Simulation summary

Within ωB97M-V//ωB97X-D3(BJ), the gas-phase dissociation ScCp2 → ScCp + Cp (remark: not checked against measurements) is found to have a bond dissociation energy at 0 K of 4.56 eV.
HfCl4 adsorbed on a full inhibitor layer of aniline (bound by aniline → C6H6N* + H*; 4.5 per nm²) on clean (001) surface of C54-type TiSi2 (supercell area of 1.57 nm²) was studied in r2SCAN+rVV10 (remark: the slab has a lower form), where its nearest-neighbour distance from the molecule's Hf to inhibitor C equals 2.86 angstrom, its height of the precursor's Hf relative to the undisturbed layer's topmost non-H atom equals 2.4 angstrom and its net charge of the adsorbed molecule by Bader charge analysis equals -0.07 e.
gaseous CH3CN (N2 bath gas at 100 Pa, reactant at 10 Pa) was studied in unimolecular rate theory on ωB97M-V//PBE0-D3(BJ) (remark: this method missed its lab check on main-group rates; faster routes may be missing), where its log10(k_max / s⁻¹) for total one-step unimolecular decomposition at 100 °C, with k_max an upper bound equals -40.4, its log10(k_max / s⁻¹) for total one-step unimolecular decomposition at 200 °C, with k_max an upper bound equals -28.7, its log10(k_max / s⁻¹) for total one-step unimolecular decomposition at 300 °C, with k_max an upper bound equals -21.2 and its log10(k_max / s⁻¹) for total one-step unimolecular decomposition at 400 °C, with k_max an upper bound equals -16.0.
F/NH-terminated β-Si3N4(0001) (6.0 F/nm², 6.0 NH/nm²) after adsorption of 0.7 HF/nm² (cell area 1.50 nm²) was studied in r2SCAN+rVV10, where its vacuum-level shift ΔE_vac from the unmodified surface, with the slab-interior potential as reference equals 0.09 eV.
Ir(111) slab with adsorbed atomic Al was studied in RPBE//rev-vdW-DF2 (remark: the same calculation in rev-vdW-DF2 missed its lab check), where its formation energy against Al(s) equals -0.91 eV.
the gas-phase reaction MoO(NMe2)4 → MoO(NMe2)3 + NMe2 was studied in PBE0-D3(BJ) (remark: not checked against measurements), where its ΔH_diss(298 K) of the bond equals 131.3 kJ mol⁻¹ and its ΔS of reaction at T = 298 K and p = 1 bar equals 201 J/(mol K).
The reaction O-[C3H9Si]* + MoO2Cl2 → O-MoO2Cl* + [C3H9Si]Cl at a full inhibitor layer of chlorotrimethylsilane (bound by SiMe3Cl + H* → SiC3H9* + HCl; 2.7 per nm²), less one molecule per cell, on amorphous Al2O3 surface with an OH density of 7.2 nm⁻² (1.11 nm² supercell, gas pressure 10 Pa) was studied in transition-state theory on optB88-vdW//r2SCAN+rVV10 (remark: not checked against measurements; one patch of a glass that a learned potential made; the slab has a lower form; with estimated vibrations), where its log10[k(400 °C)/s⁻¹] for the adsorbed precursor state reacting equals 1.8.
A surface Al atom (bonded to 6 Ru and Al, and to O of the adsorbate; 0.1 Å above the adsorbate-free surface's top heavy atom) beside intact adsorbed Ti(OMe)4 on bare RuAl(110) (coverage 1.00 per nm²) was studied in r2SCAN ΔSCF on r2SCAN+rVV10 geometries (remark: its lab check passed, but had no case like this; its calibration, in a metal, may not carry over), where its aluminum 2p3/2 electron binding energy below the Fermi level after calibration against a single experimental peak equals 72.19 eV.